{"formula": "amorphous 10:1:1 indium-gallium-zinc oxide", "case": "O atom (bonded to 3 In; 3.26 Å from the defect) at an O vacancy (charge 0; the missing O was bonded to 3 In; nearest metals In at 1.5 Å, In at 1.9 Å, In at 2.6 Å, In at 3.0 Å and In at 3.5 Å)", "xc": "DFT-r2SCAN", "remark": "not checked against measurements; a learned potential made the glass; with the core hole its sign may differ", "initial-state chemical shift of the O 1s binding energy from its mean in the defect-free film [eV]": -0.38, "O 1s BE shift (initial state only, same atom, defective minus pristine) [eV]": -0.08}
{"formula": "underdense amorphous InGaZnO4 of density 5.53 g/cm³", "case": "O atom (neighbours Ga at 1.84 Å (which has 3 O), Zn at 1.94 Å (4 O), Zn at 1.95 Å (4 O), Zn at 2.36 Å (5 O); 3.33 Å from the defect) at an O vacancy (charge 0; the missing O was bonded to 2 Ga and 3 Zn; nearest metals Zn at 1.7 Å, Ga at 1.7 Å, Ga at 2.3 Å, Zn at 2.4 Å and Zn at 2.5 Å)", "xc": "DFT-r2SCAN", "remark": "not checked against measurements; a learned potential made the glass; with the core hole its sign may differ", "initial-state chemical shift of the O 1s binding energy from its mean in the defect-free film [eV]": -0.30, "O 1s BE shift (initial state only, same atom, defective minus pristine) [eV]": -1.10}
{"formula": "amorphous In-Ga-Zn oxide (In:Ga:Zn = 3:1:2)", "case": "O atom (bonded to 3 In and 1 Zn; 2.81 Å from the defect) at an O vacancy holding one H (charge +1; as H on metal; the missing O was bonded to 4 In; nearest metals In at 2.1 Å, In at 2.3 Å, In at 2.3 Å, In at 2.5 Å and Ga at 3.5 Å)", "xc": "DFT-r2SCAN", "remark": "not checked against measurements; a learned potential made the glass; without the cell's charged background, about 0.2 eV higher per unit of positive charge; with the core hole its sign may differ", "initial-state chemical shift of the O 1s binding energy from its mean in the defect-free film [eV]": 0.08, "O 1s BE shift (initial state only, same atom, defective minus pristine) [eV]": 0.18}
{"formula": "amorphous 3:2:1 indium-gallium-zinc oxide", "case": "O atom (bonded to 2 In and 1 Ga; 2.96 Å from the defect) at an O vacancy (charge 0; the missing O was bonded to 2 In, 1 Ga and 1 Zn; nearest metals Zn at 1.7 Å, Ga at 1.7 Å, In at 2.6 Å, In at 3.0 Å and In at 3.7 Å)", "xc": "DFT-r2SCAN", "remark": "not checked against measurements; a learned potential made the glass; with the core hole its sign may differ", "initial-state chemical shift of the O 1s binding energy from its mean in the defect-free film [eV]": -0.34, "O 1s BE shift (initial state only, same atom, defective minus pristine) [eV]": 0.00}
{"formula": "amorphous In-Ga-Zn oxide (In:Ga:Zn = 5:1:6)", "case": "O atom (bonded to 2 In and 2 Zn; 3.26 Å from the defect) at an O vacancy holding two H (charge 0; as two H on metals; the missing O was bonded to 2 In and 1 Ga; nearest metals Ga at 1.8 Å, In at 2.1 Å, Zn at 3.0 Å, In at 3.2 Å and Zn at 3.4 Å)", "xc": "DFT-r2SCAN", "remark": "not checked against measurements; a learned potential made the glass; includes a lasting rearrangement of the glass; with the core hole its sign may differ", "initial-state chemical shift of the O 1s binding energy from its mean in the defect-free film [eV]": -0.24, "O 1s BE shift (initial state only, same atom, defective minus pristine) [eV]": -0.27}
{"formula": "amorphous In-Ga-Zn oxide (In:Ga:Zn = 4:2:3)", "case": "O atom (bonded to 3 In; 3.94 Å from the defect) at interstitial H (charge +1; as a hydroxyl; nearest metals Zn at 2.3 Å, In at 2.6 Å, In at 2.6 Å, Zn at 2.6 Å and In at 3.0 Å)", "xc": "DFT-r2SCAN", "remark": "not checked against measurements; a learned potential made the glass; the structure isn't a minimum in HSE06; includes a lasting rearrangement of the glass; without the cell's charged background, about 0.2 eV higher per unit of positive charge; with the core hole its sign may differ", "initial-state chemical shift of the O 1s binding energy from its mean in the defect-free film [eV]": -0.31, "O 1s BE shift (initial state only, same atom, defective minus pristine) [eV]": 0.14}
{"formula": "amorphous In-Ga-Zn oxide (In:Ga:Zn = 2:1:1)", "case": "O atom (bonded to 1 In, 1 Ga and 2 Zn; 3.46 Å from the defect) at interstitial H (charge +1; as a hydroxyl; nearest metals Zn at 2.5 Å, Ga at 2.5 Å, In at 2.6 Å, Ga at 2.7 Å and In at 2.8 Å)", "xc": "DFT-r2SCAN", "remark": "not checked against measurements; a learned potential made the glass; without the cell's charged background, about 0.2 eV higher per unit of positive charge; with the core hole its sign may differ", "initial-state chemical shift of the O 1s binding energy from its mean in the defect-free film [eV]": 0.44, "O 1s BE shift (initial state only, same atom, defective minus pristine) [eV]": 0.00}
{"formula": "amorphous In-Ga-Zn oxide (In:Ga:Zn = 2:1:2)", "case": "O atom (bonded to 1 In, 1 Ga and 2 Zn; 3.24 Å from the defect) at interstitial H (charge -1; as a hydroxyl; nearest metals Zn at 2.3 Å, Ga at 2.5 Å, Ga at 2.5 Å, Zn at 2.6 Å and Zn at 2.8 Å)", "xc": "DFT-r2SCAN", "remark": "not checked against measurements; a learned potential made the glass; metals trap two of the electrons, and in HSE06 such forms are almost never as stable as charge +1; without the cell's charged background, about 0.2 eV higher per unit of positive charge; with the core hole its sign may differ", "initial-state chemical shift of the O 1s binding energy from its mean in the defect-free film [eV]": -0.11, "O 1s BE shift (initial state only, same atom, defective minus pristine) [eV]": -0.31}